{"formula": "tetragonal HfNiAu", "sg": "I4mm", "xc": "r2SCAN", "EFG tensor eigenvalue Vzz for Au [×10²¹ V/m²]": -18.9, "EFG asymmetry parameter η at the Au site": 0.00, "magnitude of CQ(Au) [MHz]": 250, "highest ν_NQR(Au) [MHz]": 125}
{"formula": "orthorhombic Sr5Ca2Zn", "sg": "Pbam", "xc": "r2SCAN", "magnitude of CQ(Zn) [MHz]": 1.64, "highest ν_NQR(Zn) [MHz]": 0.448}
{"formula": "rhombohedral Na2IrTeO6", "sg": "R3", "case": "193Ir Mössbauer spectrum", "xc": "r2SCAN", "quadrupolar splitting for Ir [mm/s]": -4.91, "EFG tensor eigenvalue Vzz for Ir [×10²¹ V/m²]": -30.6, "EFG asymmetry parameter η at the Ir site": 0.50}
{"formula": "monoclinic Ba2Ni3O8", "sg": "C2/m", "case": "p-type transport", "xc": "HSE06 + SOC", "S (600 K, doping 1e+18 cm⁻³) [μV/K]": 774, "S (600 K, doping 1e+19 cm⁻³) [μV/K]": 575, "S (600 K, doping 1e+20 cm⁻³) [μV/K]": 377, "S (600 K, doping 1e+21 cm⁻³) [μV/K]": 181}
{"formula": "Ta2O5", "sg": "Cm", "case": "W on Ta's site, site 2a at 0.48 0 0.45, in the growth that favours it most", "xc": "r²SCAN with HSE06 band edges", "formation energy (EF = Eg/2) [eV]": 2.29}
{"formula": "HgIn2SnI4", "sg": "C2/m", "xc": "r²SCAN+rVV10", "EFG tensor eigenvalue Vzz for Hg [×10²¹ V/m²]": 6.54, "EFG asymmetry parameter η at the Hg site": 0.81, "magnitude of CQ(Hg) [MHz]": 61.2, "highest ν_NQR(Hg) [MHz]": 33.8}
{"formula": "tetragonal copper(I) azide (CuN3)", "sg": "I4_1/a", "case": "on the r2SCAN structure", "xc": "r²SCAN with independent particles and G0W0's gap", "high-frequency relative permittivity": 5.18}
{"formula": "PrErH2Cl4", "sg": "P-6m2", "case": "Zr on Pr's site", "xc": "HSE06", "remark": "4f levels left out", "(-/0) CTL above the VBM [eV]": 4.72, "(-/0) CTL below the CBM [eV]": 0.27}
{"formula": "monoclinic ordered Zr0.5Ti0.5O2", "sg": "P2/c", "case": "Zr vacancy, in the growth that favours it most", "xc": "r²SCAN with HSE06 band edges", "formation energy in the +4 charge state with the Fermi level at the valence band maximum [eV]": 2.98}
{"formula": "tetragonal Ni2PtGa", "sg": "P4/mmm", "xc": "r²SCAN + SOC", "Ni orbital moment for magnetization along the c axis [μ_B]": 0.025, "Ga orbital moment for magnetization along the c axis [μ_B]": -0.002, "Ni orbital magnetic moment (spin quantization axis along a) [μ_B]": 0.009, "Ga orbital magnetic moment (spin quantization axis along a) [μ_B]": 0.002}
{"formula": "trigonal NiPt2", "sg": "P-3m1", "xc": "r2SCAN", "EFG tensor eigenvalue Vzz for Pt [×10²¹ V/m²]": 7.09, "EFG asymmetry parameter η at the Pt site": 0.00}
{"formula": "NiAs-type BaO", "sg": "P63/mmc", "case": "F on O's site, in the growth that favours it most", "xc": "r²SCAN with HSE06 band edges", "remark": "further charges may be stable", "formation energy in the 0 charge state with the Fermi level at the valence band maximum [eV]": 0.71}